## gas-phase dissociative ionization e⁻ + GeCl2(NMe2) → GeCl(NMe2) + Cl⁺ + 2 e⁻
ωB97M-V//ωB97X-D3(BJ) results
remark: not checked against measurements
thermodynamic threshold (T = 0 K): 14.93 eV

## SiOCH model surface of methylated a-SiO2 (2.8 Si-CH3/nm², 1.4 OH/nm²), reaction C3H9Si* + H2 → C3H10Si + H* at a full inhibitor layer of (dimethylamino)trimethylsilane (bound by SiMe3(NMe2) + H* → SiC3H9* + C2H7N; 0.7 per nm²), 1.45 nm² surface unit cell
r2SCAN+rVV10 results
remark: this method missed its lab check on layers' densities and losses; one patch of a glass that a learned potential made; the slab may have a lower form
activation energy Ea referenced to the adsorbed state: 2.58 eV
saddle-point energy relative to the isolated reactants: 2.55 eV
reaction energy before product desorption, relative to the separated reactants: 0.91 eV
reaction energy to the fully separated products, referenced to the separated reactants: 1.37 eV
gaseous product desorption energy: 0.45 eV

## AlTi (P4/mmm), H_{i} center, H2 partial pressure of 1 bar, provided no compound precipitates
r2SCAN+rVV10 on rescaled r2SCAN geometries results
remark: not checked against measurements; run without spin, though r2SCAN would give the crystal moments
log10 of the hydrogen solubility (atoms per host atom) at 400 °C: -2.4
log10 of the hydrogen solubility (atoms per host atom) at 800 °C: -2.8

## Si-rich hydrogenated amorphous silicon nitride (a-SiN:H, 13 at.% H, Si52N56H16 supercell), reaction Si-N + HF → Si-F + H-N of one molecule with one Si-N bond, attack on Si bonded to 4 N, cleaving one typical 1.75 Å bond to N that links 3 Si, at 118° and 127° to that bond
rev-vdW-DF2 on r2SCAN+rVV10 geometries results
remark: not checked against measurements; the glass is a bond-switching model
encounter complex energy relative to the infinitely separated molecule and glass: -0.54 eV

## GaN(10-10) surface without adsorbates, reaction GeH4(g) → GeH3* + H* (dissociative adsorption; GeH3 goes to the N atom and H to the Ga atom) at two bonded surface atoms (bare Ga and bare N), surface cell area 1.32 nm²
ωB97M-V//r2SCAN+rVV10 results
remark: r2SCAN+rVV10 missed its lab check on barriers
Ea (relative to the adsorbed state): 0.45 eV
energy of the transition state above the separated reactants: -0.01 eV
reverse activation barrier Ea(rev): 2.08 eV
overall energy barrier (largest rise from any state to a later one): 0.45 eV

## amorphous Ga2O3 (a-Ga2O3), Ga atom (neighbours O at 1.81, 1.83, 1.86 and 1.91 Å; nearest metal Ga at 3.02 Å; 2.25 Å from the defect) at an O vacancy (charge +1; the missing O was bonded to 3 Ga; nearest metals Ga at 1.9 Å, Ga at 2.3 Å, Ga at 2.5 Å, Ga at 2.7 Å and Ga at 2.9 Å)
r²SCAN results
remark: a learned potential made the glass; the structure isn't a minimum in HSE06; this form is never the stable one in HSE06
atomic s spin population ρs in the PAW sphere: 0.003 electrons
atomic p spin population (PAW sphere): 0.002 electrons
d contribution to the atomic spin moment inside the PAW sphere: 0.001 electrons

## bare Cu(111) slab, reaction Zr(NMe2)4 → Zr(NMe2)3* + NMe2* (Zr(NMe2)4 = tetrakis(dimethylamido)zirconium) at a full inhibitor layer of acetic acid (bound by AcOH → C2H3O2* + ½ H2; 6.7 per nm²), less one molecule per cell,, 1.48 nm² surface unit cell
optB88-vdW//r2SCAN+rVV10 results
remark: not checked against measurements; the inhibitors move aside, over an unknown barrier
reaction energy before product desorption, relative to the separated reactants: -1.31 eV

## P21/c-phase Hf0.5Zr0.5O2 with 6.25% of cation sites Gd, 6.25% of cation sites Sc and 3.12% of O sites vacant to compensate charge, σ = 0, single SQS configuration, Hf14Zr14Gd2Sc2O62
r2SCAN+rVV10 results
average QTAIM atomic charge of Gd: 2.20 e
average QTAIM atomic charge of Hf: 2.71 e
average QTAIM atomic charge of Zr: 2.67 e
average QTAIM atomic charge of Sc: 2.12 e
average QTAIM atomic charge of O: -1.36 e

## amorphous indium gallium zinc oxide with an atomic ratio of In:Ga:Zn = 1:2:1, Ga atom (neighbours O at 1.80, 1.87 and 1.92 Å; H at 1.58 Å; nearest metal Zn at 2.93 Å; 1.58 Å from the defect) at an O vacancy holding one H (charge 0; as H on metal; the missing O was bonded to 3 In and 1 Ga; nearest metals Ga at 2.2 Å, In at 2.4 Å, In at 2.5 Å, In at 2.6 Å and Zn at 3.1 Å)
LAK on r2SCAN geometries results
remark: a learned potential made the glass; it may ionize in a larger cell; this form is never the stable one in HSE06
atomic s spin population ρs in the PAW sphere: 0.004 electrons
atomic p spin population (PAW sphere): 0.008 electrons
d contribution to the atomic spin moment inside the PAW sphere: 0.001 electrons

## non-crystalline Al2O3 with 7.2 surface OH groups per square nanometer, reaction O-H* + MoCl5 → O-MoCl4* + HCl at a full inhibitor layer of benzenethiol (bound by PhSH + OH* → C6H5S* + H2O; 2.7 per nm²), less one molecule per cell,, 1.11 nm² supercell, gas pressure 10 Pa
transition-state theory on rev-vdW-DF2//r2SCAN+rVV10 results
remark: not checked against measurements; one patch of a glass that a learned potential made; the slab has a lower form; with estimated vibrations
log10 k_fwd (k_fwd in s⁻¹, adsorbed reactant) at 400 °C: 2.6

## TaN (P-6m2), WC structure, sheared on the (11-22) plane in the [11-2-3] direction, all other stresses zero
r²SCAN results
strain normal to the shear plane at 1.4% shear strain: 0.1 %
strain normal to the shear plane at 3.5% shear strain: 0.3 %
strain normal to the shear plane at 7% shear strain: 0.8 %
strain normal to the shear plane at 10.5% shear strain: 1.4 %
strain normal to the shear plane at 14% shear strain: 2.3 %
strain normal to the shear plane at 17.5% shear strain: 3.5 %

## SiH4 on O-precovered Pt(111) (quarter monolayer, fcc hollows, 2×2 periodicity), undissociated, 0.94 molecules/nm²
rev-vdW-DF2 results
remark: not checked against measurements; at best metastable, as a reacted form is lower in r2SCAN+rVV10
adsorbate binding energy Eb (more negative = stronger binding): -0.25 eV

## amorphous indium gallium zinc oxide with an atomic ratio of In:Ga:Zn = 1:1:2, O atom (bonded to 2 Ga and 1 Zn at 1.82 to 1.97 Å), undefected host, quenched structure no. 5
r2SCAN with semicore states results
remark: such values missed their lab check; a learned potential made the glass
electric quadrupole coupling constant C_Q of the O-17 nucleus: 5.82 MHz

## Pd6LuNaO8 (Pm-3), DFT-r2SCAN optimised crystal structure
PBEsol + Boltzmann transport with a constant relaxation time results
remark: the same calculation in r2SCAN missed its lab check on Hall coefficients for a constant mean free path; it has a gap, or nearly one, in some functional, so may be no metal
ordinary RH at 295 K (low-field limit, negative if electron-like): 27.4 ×10⁻¹⁰ m³/C

## diffusion of subsurface H toward the Ni/Si-terminated NiSi(111) surface, axes b < a < c, 1.3 H atoms/nm², from its most stable site up to 2.15 Å deep to that on the surface, no tunneling
rev-vdW-DF2 + harmonic transition-state theory results
remark: not checked against measurements; a lower route may have been missed; almost no barrier, so only a formal rate
lg(k/s⁻¹) at 200 °C: 13.0
lg(k/s⁻¹) at 300 °C: 13.1
lg(k/s⁻¹) at 400 °C: 13.1

## amorphous indium gallium zinc oxide with an atomic ratio of In:Ga:Zn = 2:1:1, 36 In atoms, undefected host, quenched structure no. 7
r²SCAN results
remark: not checked against measurements; a learned potential made the glass
mean initial-state In 1s BE shift of the 3 atoms with 4 O nearest neighbors (vs. the overall In mean): 0.24 eV
mean initial-state In 1s BE shift of the 17 atoms with 5 O nearest neighbors (vs. the overall In mean): 0.06 eV
mean initial-state In 1s BE shift of the 16 atoms with 6 O nearest neighbors (vs. the overall In mean): -0.11 eV